DFT results

Compound & Symmetry & Case & Method & Remark & Result \\
\hline
Ta$_3$RuCN$_3$ & Pm & - & r2SCAN meta-GGA & - & mean density of states in a window of roughly ±0.2 eV centred on E$_F$ 0.147 states/eV per atom \\
L12 LaSn3 & Pm-3m & - & WC+SOC & doubtful & mean density of states in a window of roughly ±0.2 eV centred on E$_F$ 0.629 states/eV per atom \\
BaRuZnGe2 & I-4m2 & - & HSE06 hybrid DFT & - & mean density of states in a window of roughly ±0.2 eV centred on E$_F$ 0.441 states/eV per atom \\
disilicon tritelluride (Si$_2$Te$_3$) & R$\bar{3}$m & using the Ge$_2$Te$_3$ cell parameters & rVV10 & - & mean density of states in a window of roughly ±0.2 eV centred on E$_F$ 0.581 states/eV per atom \\
V2H & C222 & - & SOGGA & - & mean density of states in a window of roughly ±0.2 eV centred on E$_F$ 0.651 states/eV per atom; average electron speed at the Fermi level 3.549 10⁵ m/s; polycrystalline shear modulus in the Voigt-Reuss-Hill approximation 42.83 GPa; Young's modulus (Voigt–Reuss–Hill average) 120.1 GPa; orientationally averaged unscreened plasma frequency 5.360 eV; direction-averaged ρλ 7.388 10⁻¹⁶ Ω m² \\
TaNbAsP & Pmm2 & -3% biaxial strain in the (001) plane & DFT-LDA & - & mean density of states in a window of roughly ±0.2 eV centred on E$_F$ 0.154 states/eV per atom \\
TaTiNbAu & P4mm & using the HfTiNbAu cell parameters & rSCAN & - & mean density of states in a window of roughly ±0.2 eV centred on E$_F$ 0.917 states/eV per atom; average electron speed at the Fermi level 3.533 10⁵ m/s \\
Nb$_5$Mn & Cmmm & - & r2SCAN+rVV10 & - & mean density of states in a window of roughly ±0.2 eV centred on E$_F$ 0.923 states/eV per atom \\